DFT results

1. amorphous oxide with a metal composition of In:Ga:Zn = 1:4:1, O atom (neighbours Ga at 1.84 Å (which has 4 O), Ga at 1.89 Å (3 O), Zn at 2.14 Å (4 O), Zn at 2.24 Å (5 O); 5.15 Å from the defect) at an O vacancy holding one H (charge 0; as H on metal; the missing O was bonded to 1 In and 3 Ga; nearest metals Ga at 1.8 Å, Ga at 2.0 Å, Ga at 2.4 Å, In at 2.5 Å and Ga at 3.3 Å): r2SCAN (remark: a learned potential made the glass; this form is never the stable one in HSE06) s contribution to the local spin moment in the PAW sphere 0.004 electrons, l = 1 projected spin population in the atom's PAW augmentation sphere 0.051 electrons
2. bare, unpassivated (0001) surface of the α polymorph of Al2O3, surface Al atom (bonded to 3 O, and to O of the adsorbate; 0.3 Å above the adsorbate-free surface's top heavy atom) beside intact adsorbed EtOH, coverage 0.73 per nm²: r²SCAN ΔSCF on r²SCAN+rVV10 geometries ΔBE(Al 2p3/2) vs. the substrate peak -0.09 eV, initial-state Al 2p3/2 chemical shift referenced to the substrate signal -0.53 eV, final-state relaxation term in BE(Al 2p3/2) − BE(substrate Al 2p3/2) 0.44 eV
3. clean GaN(10-10) surface, etch step *NH + HBr(g) → Br (on 1 Ga) + *NH-H (HBr splitting its H-Br bond; once the site has reacted with 1 HBr), 0.99 nm² cell: transition-state theory on RPBE//r²SCAN+rVV10 (remark: not checked against measurements) log10(r/s⁻¹) for barrier crossing per vacant site from the gas at 1 Torr and 25 °C -6.5, log10(r/s⁻¹) for barrier crossing per vacant site from the gas at 1 Torr and 250 °C -2.5, log10(r/s⁻¹) for barrier crossing per vacant site from the gas at 1 Torr and 600 °C -0.3
4. NH3-mediated Si–O bond scission in the SiO2 model cluster SiF3-OSi(OH)3 in water, 3 further explicit waters, etchant at 1 mol/L, associative path: r²SCAN-D4/SMD//B3LYP-D4 (remark: this method missed its lab check) ΔG(separated reactants → reactant complex) at 25 °C 2.6 kJ/mol, G_rel of the 1st TS (forming Si–N bond, 25 °C, zero at separated reactants) 23.0 kJ/mol, free energy of intermediate 1 (adduct) at 25 °C with respect to the separated reactants -17.4 kJ/mol, ΔG_TS2 relative to the free reactants (Si-O bond forming, T = 25 °C) 9.4 kJ/mol, Gibbs free energy change from the separated reactants to the second intermediate, an adduct, at 25 °C -15.6 kJ/mol, relative Gibbs energy of intermediate 3 (adduct, 25 °C, separated reactants = 0) 6.9 kJ/mol
5. substitutional N at the O site in a-InGaZnO with In:Ga:Zn = 1:1:2, at an O site originally bonded to Zn at 1.96 Å, Zn at 1.97 Å, Zn at 2.12 Å, In at 2.17 Å: HSE06 (remark: a learned potential made the glass; not checked against measurements, and a related check on crystals missed; one site in one model) (+1/−1) defect level above the top of the valence band 1.18 eV
6. the gas-phase reaction NiF2 → NiF + F: ωB97M(2)//PBE0-D3(BJ) (remark: the program warned about an electronic state) reaction enthalpy Δ_rH at T = 298 K 470.3 kJ/mol
7. isolated neutral He–Tl atom pair, lowest electronic state found, relative to the separate atoms: scalar-relativistic PBE0 (remark: not checked against measurements; lacks spin-orbit coupling, which matters here) two-body interaction energy at 0.6 Å separation 163.5 eV, two-body interaction energy at 0.7 Å separation 99.95 eV, two-body interaction energy at 0.8 Å separation 63.55 eV, two-body interaction energy at 0.9 Å separation 41.32 eV, two-body interaction energy at 1 Å separation 27.23 eV, two-body interaction energy at 1.1 Å separation 18.16 eV
8. unsupported (112) nanosheet comprising 8 cationic layers of t-Hf0.5Zr0.5O2 (P42/nmc), indexed on a 3.6 × 3.6 × 5.2 Å cell, Hf and Zr in alternate planes, with 3 HF taken up on each face per 37 Å² cell: r²SCAN+rVV10 (remark: not checked against measurements; it may have no barrier to the lower form; only metastable) surface energy per unit area (mean of both faces, relative to the crystal and free HF at 0 K) -0.92 J/m^2, ΔE vs. bulk m-phase (P21/c) and free HF at 0 K -169.1 meV per cation, ΔE above the lowest-energy configuration found for the same film 68 meV per cation
9. gas-phase dissociative ionization e⁻ + GaHEt → GaEt⁺ + H + 2 e⁻: B2GP-PLYP-D3(BJ)//ωB97X-D3(BJ) (remark: not checked against measurements) minimum energy thermochemically required for the reaction at 0 K 8.93 eV
10. reaction Ru(tmm)(CO)3* → Ru(CO)3* + tmm* on Ru/Si-terminated CsCl-type RuSi(110), tmm: trimethylenemethane: harmonic transition-state theory on r²SCAN+rVV10//rev-vdW-DF2 (remark: the same calculation in rev-vdW-DF2 missed its lab check on barriers; the saddle is mainly another motion than the bond's breaking) lg(k_fwd/s⁻¹) at 200 °C -2.6, lg(k_fwd/s⁻¹) at 300 °C -0.1, lg(k_fwd/s⁻¹) at 400 °C 1.7, log10 of the reverse rate constant in s⁻¹ at 300 °C, per site at unit coverages -17.1, log₁₀ of the surface reaction probability per collision from the gas phase at 300 °C -11.6
11. adsorbed Al(CH2CHCH2)I2 on Al/Ni-terminated NiAl(110): rev-vdW-DF2 (remark: this method missed its lab check; a bond is so stretched that an adsorbate may be little more than its pieces; some starts fell apart, so it may be short-lived) adsorption energy E_ads (negative = bound) -2.32 eV, formation energy (reference phases: Al(s), CH4(g), HI(g), H2(g)) -0.85 eV
12. gas-phase reaction TaF4(NiPr2) → TaF4 + NiPr2: a collision-limit estimate on PBE0-D3(BJ) (remark: not checked against measurements) log10 of the upper limit to the high-pressure-limit rate constant (s⁻¹) at 200 °C -18.1, log10 of the upper limit to the high-pressure-limit rate constant (s⁻¹) at 300 °C -11.5, log10 of the upper limit to the high-pressure-limit rate constant (s⁻¹) at 400 °C -6.8
13. interfacial C in the Ir(111)/N-TiN(111) coincidence interface (N-terminated TiN), substituting for Ir 0.2 Å from the interface plane, one solute atom per 1.02 nm², matched at 16:13 surface cells, rotated by 13.9°, TiN strained by 0.8% and 0.8%: r2SCAN (remark: not checked against measurements; an idealized interface, with no sites tried inside the TiN; the solute relaxes over 1 Å off that site) ΔE_seg from a bulk Ir interstitial site (negative = attractive) -1.41 eV
14. gas-phase dissociative electron attachment e⁻ + MnCp → Mn + Cp⁻: B2GP-PLYP-D3(BJ)//ωB97X-D3(BJ) (remark: not checked against measurements) minimum energy thermochemically required for the reaction at 0 K 0.52 eV
15. CH4* on NiSi(010) (Ni/Si termination, cell with b < a < c): rev-vdW-DF2 (remark: this method missed its lab check on binding energies) Gibbs adsorption energy within the harmonic approximation at 200 °C and 10 Pa 0.67 eV, Gibbs adsorption energy within the harmonic approximation at 300 °C and 10 Pa 0.82 eV, Gibbs adsorption energy within the harmonic approximation at 400 °C and 10 Pa 0.97 eV
16. alpha-quartz SiO2, (V(Si)–C(Si)) defect complex, charge -3, spin 1/2, about C1 symmetry, nucleus: Si with 4 O at 1.60 to 1.62 Å, part of the defect, 4.0 Å from the atom with the most spin: r²SCAN on HSE06 geometries (remark: HSE06, which gave the structure, may spread the hole too far; the isotropic part lacks core polarization) A_iso(²⁹Si) 0.03 MHz, axial spin-dipolar term b of the ²⁹Si A-tensor (A∥ = a_iso + 2b) -0.21 MHz